According to HSE06+BSE, KCaBr3 in #63 (-2.25% biaxial strain in the (001) plane, other dimensions held) has a binding energy of the lowest direct exciton of 0.826 eV, an energy of the lowest bright exciton of 4.964 eV and a refractive index at 589 nm with excitons of 1.925.
According to r2SCAN meta-GGA, MgZnSi2N4 in #82 has a density of 4.035 g/cm³, a mean distance to the nearest neighbour of 1.826 Å, a lattice constant a of 4.503 Å, a lattice constant c of 8.193 Å and a mean distance from the Mg site to its 4 nearest neighbours of 2.067 Å.